crystal, symmetry, theory, result
Fe6AlGe, No. 123, r2SCAN, formation energy -0.1 eV/atom
Cu2ZnMnTe4, No. 121, r²SCAN+rVV10, DOS at the Fermi level 0.51 per eV per atom